Simulation summary

Compound	Symmetry	System	Functional	Result
Ta2AlC MAX phase	P6_3/mmc	Fe substitutional on Al (Fe_Al), 1/8 substitution	MS1	electronic density of states near the Fermi level (within about 0.4 eV) 0.340 states/eV per atom; spin polarization P close to the Fermi level -0.94 %; largest on-site spin moment 2.844 μ_B
Sr4Pd8Bi3Sb	Fmm2	-	HSE	electronic density of states near the Fermi level (within about 0.4 eV) 0.359 states/eV per atom